DFT results

- KxAg1−xNbO3 (x = 0.5)/KNbO3 on a (001) KTa0.5Sb0.5O3 substrate: a dielectric-dependent hybrid + SOC valence band offset of K0.5Ag0.5NbO3 with respect to KNbO3 0.260 eV, calculated bandgap of K0.5Ag0.5NbO3 2.71 eV, calculated bandgap of KNbO3 2.91 eV